DFT results

## Al(SO4)(OH) in C2/c, monoclinic
DFT-r2SCAN results
elastic constant C44: 45.0 GPa
elastic constant C55: 89.0 GPa
elastic constant C66: 51.8 GPa
elastic constant C15: 17.3 GPa
elastic constant C25: -12.5 GPa
elastic constant C35: -22.3 GPa

## Ta2CTeS in P3m1, trigonal
r2SCAN+rVV10 results
5d orbital population per Ta atom (occupied states): 3.9
2p orbital population per C atom (occupied states): 3.4
occupied C 2p band center relative to the Fermi level: -5.07 eV
5s orbital population per Te atom (occupied states): 1.8
occupied Te 5s band center relative to the Fermi level: -11.66 eV
5p orbital population per Te atom (occupied states): 4.1

## Sr2Ag3GaAl4 in P-4m2, tetragonal
DFT-r2SCAN results
unsigned quadrupole coupling constant (QCC) of Ga: 17.6 MHz
frequency of the uppermost Ga NQR line: 8.80 MHz

## Mg2Ag4Au3 in C2/m
DFT-r2SCAN results
minimum Mg–Au interatomic distance: 2.82 Å
smallest silver–silver separation d_min: 2.85 Å

## Cu6Au2Ga in C2/m, monoclinic
DFT-r2SCAN results
D(E_F): 0.27 per eV per atom

## ZnTeO4 in Pnc2, orthorhombic
DFT-r2SCAN results
E_f: -1.23 eV per atom

## BaSb2Te4 in Cmcm, orthorhombic
r2SCAN+rVV10 results
5p orbital population per Ba atom (occupied states): 6.0
Ba 5p-band center vs. VBM (occupied states): -13.45 eV
5s orbital population per Sb atom (occupied states): 1.9
Sb 5s-band center vs. VBM (occupied states): -8.86 eV
5p orbital population per Sb atom (occupied states): 2.7
5s orbital population per Te atom (occupied states): 1.9

## Sc2AuAl2 in P4/mbm, tetragonal
DFT-r2SCAN results
B_0: 96 GPa

## KBi(CO3)2 in C2/c, monoclinic
DFT-r2SCAN results
volume: 13.9 Å³ per atom

## PbPu(BO3)2 in R-3, rhombohedral
DFT-r2SCAN results
volume: 13.4 Å³ per atom

## Cs2SnTe3O12 in R-3m
DFT-r2SCAN results
5s orbital population per Te atom (occupied states): 0.7
Te 5s-band center vs. VBM (occupied states): -9.84 eV
5p orbital population per Te atom (occupied states): 1.3
Te 5p-band center vs. VBM (occupied states): -5.67 eV
2p orbital population per O atom (occupied states): 5.1
O 2p-band center vs. VBM (occupied states): -2.27 eV

## Rb8Ga5H15 in Fd-3, cubic
DFT-r2SCAN results
convex hull distance ΔE_hull: 9 meV per atom
cohesive energy per atom: 2.25 eV per atom
calculated density: 3.01 g/cm^3

## La4BBrCl4 in C2/m
r2SCAN+rVV10 results
position of the reflectivity dip: 450 nm
dip reflectance: 15 %

## K2MnSnF6 in R-3, rhombohedral
DFT-HSE06 results
calculated minimum direct band gap: 4.15 eV
bandgap calculated with spin–orbit coupling (SOC): 4.07 eV

## Ni3Fe2Sb(PO4)6 in R3, rhombohedral
r2SCAN+U results
3d orbital population per Ni atom (occupied states): 8.1
occupied Ni 3d band center relative to the Fermi level: -2.49 eV
3d orbital population per Fe atom (occupied states): 5.6
occupied Fe 3d band center relative to the Fermi level: -7.05 eV
5s orbital population per Sb atom (occupied states): 0.7
occupied Sb 5s band center relative to the Fermi level: -10.84 eV

## NiV2O6·4H2O in C2/c, monoclinic
r2SCAN+U results
remark: elastically unstable
elastic constant C46: -14.7 GPa

## C13H12N2O4S2 in P-1, triclinic
r2SCAN+rVV10 results
splitting of the top two valence bands: 0.21 eV

## ScHf2Pd2 in P4/mbm
DFT-r2SCAN results
mean Bader atomic volume of scandium: 14.0 Å³
mean Bader atomic volume of hafnium: 16.6 Å³
mean Bader atomic volume of palladium: 24.9 Å³

## Ca2Rh3Ir2B4 in Fmmm
DFT-r2SCAN results
E_f: -0.72 eV per atom

## CuInBr4 in P-42c, tetragonal
r2SCAN+rVV10 results
average QTAIM charge of Cu: 0.54 e
average QTAIM charge of In: 1.43 e
average QTAIM charge of Br: -0.49 e

## NaLi4Cl5 in C2/m, monoclinic
DFT-r2SCAN results
EFG V_zz (Na): 0.20 ×10²¹ V/m²
Na quadrupolar asymmetry parameter η_Q: 0.57
unsigned quadrupole coupling constant (QCC) of Na: 0.507 MHz
frequency of the uppermost Na NQR line: 0.267 MHz

## Mg3ZrPd4 in P4/mmm, tetragonal
DFT-r2SCAN results
Zr 4d partial density of states at the Fermi level per eV per Zr atom: 1.65
Pd 4d partial density of states at the Fermi level per eV per Pd atom: 0.23

## MgNi2(PO4)2 in C2/c
r2SCAN+U shifted to the HSE06 gap results
index of refraction at 589 nm approximately perpendicular to the bc-plane: 1.72
principal refractive index at 589 nm (3° from b): 1.73
n(589 nm) at 6° from c: 1.73

## SnTaS3 in Pnma, orthorhombic
r2SCAN+rVV10 results
hyperbolic spectral bandwidth Δ(ħω): 0.41 eV
average interband contribution to Im(ε) in the 800–2500 nm range: 5.5

## Y6PtAs2Se3 in C2/m, monoclinic
DFT-r2SCAN results
elastic constant C44: 67.9 GPa
elastic constant C55: 36.0 GPa
elastic constant C66: 34.9 GPa
elastic constant C15: 11.4 GPa
elastic constant C25: -7.7 GPa
elastic constant C35: -6.4 GPa

## SrScNi10 in Pmmm, orthorhombic
DFT-r2SCAN results
remark: metallic, and in good metals electrons carry most of the heat
Pugh's ductility index (B/G): 2.11
longitudinal elastic wave velocity (v_l): 5.63 km s⁻¹
shear sound velocity: 3.04 km s⁻¹
Debye velocity: 3.39 km s⁻¹
θ_D: 426 K
κ_min: 1.2 W/(m·K)

## KPd2(PO4)3 in R-3, rhombohedral
DFT-r2SCAN results
minimum P–O interatomic distance: 1.53 Å
minimum Pd–O interatomic distance: 1.97 Å
minimum K–O interatomic distance: 2.60 Å

## Rh2CuIn in Fm-3m
DFT-r2SCAN results
B_0: 187 GPa

## olivine-type Mg2GeS4
DFT-r2SCAN results
elastic constant C11: 92.4 GPa
elastic constant C12: 37.7 GPa
elastic constant C13: 31.7 GPa
elastic constant C22: 92.2 GPa
elastic constant C23: 30.9 GPa
elastic constant C33: 144 GPa

## Ag3MnS4 in I-42m, tetragonal
DFT-HSE06 results
calculated band gap E_g: 0.00 eV

## CsZnScTe2Se in Cmcm, orthorhombic
r2SCAN+rVV10 results
EFG V_zz (Te): 16.4 ×10²¹ V/m²
Te quadrupolar asymmetry parameter η_Q: 0.07
EFG V_zz (Se): 9.44 ×10²¹ V/m²
Se quadrupolar asymmetry parameter η_Q: 0.25

## Ac4O4(PO4)Cl in Pmn21
DFT-r2SCAN results
2p orbital population per O atom (occupied states): 4.8
O 2p-band center vs. VBM (occupied states): -1.76 eV
3p orbital population per Cl atom (occupied states): 5.4
Cl 3p-band center vs. VBM (occupied states): -1.96 eV